Simulation summary

- amorphous ternary oxide containing indium and zinc in a mole ratio of 1 to 2, O atom (neighbours Zn at 1.95 Å (which has 4 O), Zn at 2.00 Å (4 O), In at 2.06 Å (6 O), In at 2.31 Å (5 O)), quenched sample no. 1, free of defects, convolved with a 1 eV broadening function, energies calibrated on the observed peak of ZnO: r2SCAN with half a core hole (remark: such values missed their lab check; a learned potential made the glass) O K-edge onset energy (σ = 0.25 Mb) 531.15 eV, E_centroid (O K-edge XAS, 528–548 eV) 538.88 eV, O K-edge XAS peak position (1st of 2 peaks) 533.3 eV, E_peak (O K-edge XAS, 2nd of 2 peaks) 540.5 eV